Computed values

RbPtO6I (No. 149), biaxially strained by +0.8% in the (11-20) plane
functional: PBEsol
remark: without LO-TO splitting
top optical phonon: 642 cm⁻¹

Ta2PdSb3 (No. 115)
functional: PET-OMAD-S (machine-learned potential)
volume: 19.8 Å³ per atom

ZrAgIn2 (No. 123)
functional: MACE-MPA-0 (machine-learned potential)
lowest optical phonon at the zone centre (negative if imaginary): 73.34 cm⁻¹

Mn5As (No. 65)
functional: PBEsol
remark: doubtful
energy of formation: -0.10 eV per atom

CdSnBr4 (No. 12)
functional: GW (G0W0 from HSE06)
calculated band gap: 3.77 eV

Y2Sc2GaN5 (Immm)
functional: SCAN
calculated band gap: 0.91 eV

Li4Se3S (P3m1), +1.8% shear strain between [0001] and [11-20]
functional: PBEsol
remark: without LO-TO splitting
top optical phonon: 343 cm⁻¹

Al2NP (No. 115), uniaxial strain ∥ [100]: -2.4%
functional: HSE06
calculated band gap: 0.00 eV

Nb2Co (No. 140)
functional: PET-OMat-S (machine-learned potential)
remark: without LO-TO splitting
top optical phonon: 291 cm⁻¹

Cu2SnS3 (No. 44), external pressure of 3 GPa
functional: PBEsol
lowest optical phonon at the zone centre (negative if imaginary): 60.70 cm⁻¹

CaMg5Sb4 (No. 164)
functional: r2SCAN
mean electron mass: 0.31 electron masses

Al2B5N6P (No. 160)
functional: HSE12s
volume: 7.8 Å³ per atom

VWTiRu (No. 216)
functional: r2SCAN
energy of formation: -0.13 eV per atom

BaTiP2O8 (No. 164)
functional: HSE06+BSE
binding energy of the lowest direct exciton: 1.274 eV
refractive index at 589 nm with excitons: 1.936

Mg3NiO4 (No. 221), uniaxial strain ∥ [110]: -3%
functional: rigid-ion Morse (force field)
volume: 9.3 Å³ per atom

HgSbP (No. 8), +1.6% strain along the [010] axis, no transverse cell relaxation
functional: r2SCAN+D3(BJ)
density of states within about 0.2 eV of the Fermi level: 0.078 states/eV per atom
energy relative to the unstrained cell: 1.572 meV/atom
uniaxial stress, positive in tension: 1.078 GPa

ZrNiCuSi2 (No. 119), uniaxial strain ∥ [100]: +2.4%
functional: SevenNet-l3i5 (machine-learned potential)
lowest optical phonon at the zone centre (negative if imaginary): 133.9 cm⁻¹

W2IrPt (No. 123)
functional: PET-MAD-S 1.6 (machine-learned potential)
volume: 15.1 Å³ per atom

ordered LaZn0.5Hg0.5HfAs3 (No. 6)
functional: PET-OMat-S (machine-learned potential)
elastic Debye temperature: 248.1 K

YScSe2O6F2 (Pm)
functional: DSH
calculated band gap: 7.10 eV

Nb4GaGeC2 (P-6m2)
functional: r2SCAN
density: 7.750 g/cm³
mean distance to the nearest neighbour: 2.338 Å
lattice constant a: 3.204 Å
lattice constant c: 12.96 Å
mean distance from the Ga site to its 12 nearest neighbours: 3.010 Å

WSTe (No. 160)
functional: r2SCAN+rVV10
calculated band gap: 0.75 eV

ScRuCoP2 (No. 119)
functional: r2SCAN
density of states within about 0.2 eV of the Fermi level: 0.408 states/eV per atom
Drude plasma energy (mean over directions): 4.209 eV
Drude plasma energy (in the basal plane): 3.612 eV
Drude plasma energy (along c): 5.201 eV
resistivity times mean free path, ρλ (mean over directions): 13.90 10⁻¹⁶ Ω m²
resistivity times mean free path, ρλ (in the basal plane): 17.30 10⁻¹⁶ Ω m²

AcHgO6I (P312), +1.5% biaxial strain in the (0001) plane
functional: MACE-MPA-0 (machine-learned potential)
volume: 16.3 Å³ per atom